Crystal & Symmetry & Theory & Conduction-band effective mass [mₑ] \\
\hline
monoclinic C$_8$H$_4$N$_2$S$_2$ & P2$_1$/c & r²SCAN+rVV10 & 8.10 \\
trigonal PuNp$_2$Rb$_3$Te$_6$ & P$\bar{3}$1m & r²SCAN+rVV10 & 38.00 \\